Simulation summary

According to PBEsol+D3, LiAgCO3 (P1) (P1 site ordering, fraction of unlike pairs = 50%) (remark: doubtful: it relaxed to a cell whose proportions differ from the given one's by over 8%) has an energy relative to the P21 ordering with 67% unlike pairs of 24.05 meV atom⁻¹.